Computed values

We ran HSE06 on an Ag_In center in fluorite-type AuIn2 (1 out of 16) and found that its electronic DOS in a window of about ±0.4 eV centered on the Fermi energy is 0.299 states/eV per atom. When a neutral Cu_Ga center in AuCu5Ga2 (I4/mmm, tetragonal) (32-atom host supercell) is calculated with r²SCAN, the electronic DOS in a window of about ±0.4 eV centered on the Fermi energy is 0.292 states/eV per atom.